r2SCAN gives Sn substituting for Cu at the (211) twin boundary in θ-CuAl2 (substituting on the most open Cu site, one solute atom per 0.74 nm²) (remark: not checked against measurements; a lower, rearranged form isn't counted) an E_seg relative to a substitutional site in bulk CuAl2 (negative if bound) of -0.02 eV.